Calculated properties

dried amorphous SiO2 substrate with exposed, strained silicon sites and 1.4 × 10¹⁴ free OH groups per cm², O atom (in C3H5O2; bonded to C, and to Si of the surface) of reacted EtCOOH (split into C3H5O2 (on Si) and H (on O)), coverage 0.69 per nm² by r2SCAN ΔSCF on r2SCAN+rVV10 geometries (remark: its lab check passed, but had no case like this; one small patch, and a learned potential made the glass; the surface is metastable, as it has a lower form; other products may be lower) → core-level O 1s binding energy (from the vacuum level of the adsorbate-free surface, calibrated to one measured line) 539.08 eV, core-level O 1s binding-energy shift (relative to the substrate's own line) 0.91 eV, initial-state part of the O 1s shift (relative to the substrate's own line) 0.91 eV, final-state (screening) part of the O 1s shift (relative to the substrate's own line) 0.00 eV
bare (0001) surface of α-Al2O3, surface O atom (bonded to 3 Al, and to Hf of the adsorbate; level with the adsorbate-free surface's top heavy atom; one of 3 alike) beside intact adsorbed Hf(NEtMe)4, coverage 0.73 per nm² by HSE06 ΔSCF on r2SCAN+rVV10 geometries (remark: its lab check passed, but had no case like this) → core-level O 1s binding energy (from the vacuum level of the adsorbate-free surface, calibrated to one measured line) 535.65 eV, core-level O 1s binding-energy shift (relative to the substrate's own line) 0.41 eV